La2Ni3IrAs4 (P-4m2) was studied in DFT (r2SCAN), where its band center ε_5d − EF of occupied Ir states equals -3.10 eV, its As 4s PDOS per atom integrated over occupied states equals 1.6, its band center ε_4s − EF of occupied As states equals -11.88 eV, its As 4p PDOS per atom integrated over occupied states equals 3.6 and its band center ε_4p − EF of occupied As states equals -4.35 eV. Bi2SbTe3 (P-3m1) was studied in r2SCAN+rVV10, where its band center ε_5p − EF of occupied Sb states equals -3.09 eV, its Te 5s PDOS per atom integrated over occupied states equals 1.9, its band center ε_5s − EF of occupied Te states equals -11.53 eV, its Te 5p PDOS per atom integrated over occupied states equals 4.3 and its band center ε_5p − EF of occupied Te states equals -3.07 eV. Within DFT (r2SCAN), La3TiP5 (P6_3/mcm) is found to have a band center ε_3p − EF of occupied P states of -2.44 eV. Within r2SCAN+rVV10, La4SiTeS2 (P2/m) is found to have a band center ε_5s − EF of occupied Te states of -11.93 eV, a Te 5p PDOS per atom integrated over occupied states of 4.3, a band center ε_5p − EF of occupied Te states of -3.64 eV, a S 3p PDOS per atom integrated over occupied states of 4.6 and a band center ε_3p − EF of occupied S states of -4.32 eV. Cm2TeI2 (R-3m) was studied in r2SCAN+rVV10, where its band center ε_5p − EF of occupied Te states equals -4.62 eV, its I 5p PDOS per atom integrated over occupied states equals 5.2 and its band center ε_5p − EF of occupied I states equals -4.57 eV. Within r2SCAN+rVV10, La3As2Te (Immm) is found to have a band center ε_4p − EF of occupied As states of -2.45 eV, a Te 5s PDOS per atom integrated over occupied states of 1.6, a band center ε_5s − EF of occupied Te states of -11.99 eV, a Te 5p PDOS per atom integrated over occupied states of 4.4 and a band center ε_5p − EF of occupied Te states of -3.76 eV. La8PdAs3Te4 (R-3m) was studied in r2SCAN+rVV10, where its band center ε_4s − EF of occupied As states equals -10.51 eV, its As 4p PDOS per atom integrated over occupied states equals 3.8, its band center ε_4p − EF of occupied As states equals -2.52 eV, its Te 5s PDOS per atom integrated over occupied states equals 1.6, its band center ε_5s − EF of occupied Te states equals -11.86 eV and its Te 5p PDOS per atom integrated over occupied states equals 4.4. Within r2SCAN+rVV10, La6Sb2TeS3 (C2/m) is found to have a band center ε_3p − EF of occupied S states of -4.57 eV. Within r2SCAN+rVV10, In4SnBi4 (I4/m) is found to have a band center ε_5p − EF of occupied Sn states of -3.20 eV, a Bi 6s PDOS per atom integrated over occupied states of 1.8, a band center ε_6s − EF of occupied Bi states of -10.69 eV, a Bi 6p PDOS per atom integrated over occupied states of 3.0 and a band center ε_6p − EF of occupied Bi states of -2.75 eV. Within DFT (r2SCAN), PuRhAsH (P4/nmm) is found to have a band center ε_4s − EF of occupied As states of -12.06 eV, an As 4p PDOS per atom integrated over occupied states of 3.3, a band center ε_4p − EF of occupied As states of -4.27 eV, a H 1s PDOS per atom integrated over occupied states of 1.0 and a band center ε_1s − EF of occupied H states of -4.73 eV. USe2Cl (Cmcm) was studied in r2SCAN+rVV10, where its band center ε_3p − EF of occupied Cl states equals -4.06 eV. Within r2SCAN+rVV10, Ag3InCl7 (Cm) is found to have a band center ε_3p − EF of occupied Cl states of -2.80 eV. Zr5Ga2C3 (R-3m) was studied in DFT (r2SCAN), where its band center ε_2p − EF of occupied C states equals -2.98 eV. Within DFT (r2SCAN), CeAsS (Pnma) is found to have a band center ε_4p − EF of occupied As states of -3.12 eV, a S 3p PDOS per atom integrated over occupied states of 4.6 and a band center ε_3p − EF of occupied S states of -3.38 eV. AgIn3As2Te2 (P-4m2) was studied in r2SCAN+rVV10, where its band center ε_4s − EF of occupied As states equals -11.09 eV, its As 4p PDOS per atom integrated over occupied states equals 3.7, its band center ε_4p − EF of occupied As states equals -3.04 eV, its Te 5s PDOS per atom integrated over occupied states equals 1.7, its band center ε_5s − EF of occupied Te states equals -11.33 eV and its Te 5p PDOS per atom integrated over occupied states equals 4.5. Tl5Te3 (I4/mcm) was studied in r2SCAN+rVV10, where its band center ε_5p − EF of occupied Te states equals -1.81 eV. Within DFT (r2SCAN), Cu2AsSe3 (Fdd2) is found to have a band center ε_4p − EF of occupied Se states of -3.53 eV. Within r2SCAN+rVV10, BaLa2Sb2 (P4/mbm) is found to have a band center ε_5s − EF of occupied Sb states of -9.09 eV, a Sb 5p PDOS per atom integrated over occupied states of 3.9 and a band center ε_5p − EF of occupied Sb states of -2.35 eV. Within r2SCAN+rVV10, Cu2HgSnTe2Se2 (C2) is found to have a band center ε_4p − EF of occupied Se states of -3.72 eV. Within r2SCAN+rVV10, TlCuMnTe2Se (P2_1/m) is found to have a band center ε_3d − EF of occupied Mn states of -3.40 eV, a Te 5s PDOS per atom integrated over occupied states of 1.8, a band center ε_5s − EF of occupied Te states of -11.33 eV, a Te 5p PDOS per atom integrated over occupied states of 4.5, a band center ε_5p − EF of occupied Te states of -2.77 eV and a Se 4p PDOS per atom integrated over occupied states of 4.6. K3Tl2S4 (C2/c) was studied in r2SCAN+rVV10, where its band center ε_3p − EF of occupied S states equals -2.86 eV. Within DFT (r2SCAN), EuPt2As2 (P4/nmm) is found to have a band center ε_4s − EF of occupied As states of -11.74 eV, an As 4p PDOS per atom integrated over occupied states of 3.4 and a band center ε_4p − EF of occupied As states of -4.46 eV. Within r2SCAN+rVV10, Sn6As2TeS3 (C2/m) is found to have a band center ε_4p − EF of occupied As states of -3.15 eV, a Te 5s PDOS per atom integrated over occupied states of 1.8, a band center ε_5s − EF of occupied Te states of -11.48 eV, a Te 5p PDOS per atom integrated over occupied states of 4.3, a band center ε_5p − EF of occupied Te states of -2.97 eV and a S 3p PDOS per atom integrated over occupied states of 4.6. La6As3SeS2 (C2/m) was studied in r2SCAN+rVV10, where its band center ε_4p − EF of occupied As states equals -2.56 eV, its Se 4p PDOS per atom integrated over occupied states equals 4.5, its band center ε_4p − EF of occupied Se states equals -4.28 eV, its S 3p PDOS per atom integrated over occupied states equals 4.6 and its band center ε_3p − EF of occupied S states equals -4.47 eV. Cr4GeTe8 (F-43m) was studied in r2SCAN+rVV10, where its band center ε_5s − EF of occupied Te states equals -11.19 eV, its Te 5p PDOS per atom integrated over occupied states equals 4.4 and its band center ε_5p − EF of occupied Te states equals -2.75 eV. Within r2SCAN+rVV10, CsPa2S5 (Immm) is found to have a band center ε_3p − EF of occupied S states of -3.48 eV. La2YHfP4 (P2/m) was studied in DFT (r2SCAN), where its band center ε_3p − EF of occupied P states equals -2.83 eV. MnSnS2 (R-3m) was studied in DFT (r2SCAN), where its band center ε_3p − EF of occupied S states equals -3.78 eV. Within r2SCAN+rVV10, Ba2SnBiAs (P2_1/m) is found to have a band center ε_4p − EF of occupied As states of -1.98 eV. Pr4Mn2As5 (P-3m1) was studied in DFT (r2SCAN), where its band center ε_4p − EF of occupied As states equals -2.84 eV. Within DFT (r2SCAN), YbRh6As4 (P-6m2) is found to have a band center ε_4s − EF of occupied As states of -12.53 eV, an As 4p PDOS per atom integrated over occupied states of 3.3 and a band center ε_4p − EF of occupied As states of -5.09 eV. Within r2SCAN+rVV10, La3PTe2 (Immm) is found to have a band center ε_5s − EF of occupied Te states of -12.06 eV, a Te 5p PDOS per atom integrated over occupied states of 4.4 and a band center ε_5p − EF of occupied Te states of -3.80 eV.